[r2SCAN+rVV10] pristine am-InGaZnO4 surface, surface In atom (bonded to 4 O, and to F of the adsorbate; 1.2 Å below the adsorbate-free surface's top heavy atom) beside reacted ClF3 (split into ClF2 (on In and O) and F (on Zn)), 0.86 nm⁻² coverage (remark: one small patch, and a learned potential made the glass; other products may be lower): minimum In–O bond length = 1.96 angstrom, longest In–O bond = 2.34 angstrom, surface–adsorbate In–F bond length = 2.16 angstrom